Sr2CoReO6 (space group P21/c, #14) was studied in HSE06, where its theoretical band gap equals 1.0 eV.

BaNi6Ga12 (space group R-3m, #166) was studied in r2SCAN, where its theoretical band gap equals 0.0 eV.

Cs3CrS4 (space group Cm, #8) was studied in r²SCAN+rVV10, where its theoretical band gap equals 0.0 eV.

Fr2LiTlCl6 (space group Fm-3m, #225) was studied in r²SCAN+rVV10, where its theoretical band gap equals 2.0 eV.